With r2SCAN on HSE06 geometries, we obtain for the Sc_Si–C_i pair in 4H-carborundum (4H polytype, charge -2, spin 1/2, on the quasi-cubic site of Si, about Cs symmetry, nucleus: C with 4 Si at 1.87 to 1.90 Å, 3.04 Å from the atom with the most spin, mean of 2 alike) (remark: in a test radical the isotropic part was over 25% off the all-electron value) an A_iso(¹³C) of 21.3 MHz and an anisotropic ¹³C HFC A_aniso (A∥ = A_iso + 2A_aniso) of 1.15 MHz.
Calculations on the S_C–V_C pair in diamond (carbon) (charge -1, spin 1/2, about D3d symmetry, nucleus: C with 4 C at 1.54 to 1.55 Å, 3.18 Å from the atom with the most spin, mean of 6 alike) with r2SCAN on HSE06 geometries (remark: in a test radical the isotropic part was over 25% off the all-electron value) yield an A_iso(¹³C) of 7.58 MHz and an anisotropic ¹³C HFC A_aniso (A∥ = A_iso + 2A_aniso) of 0.50 MHz.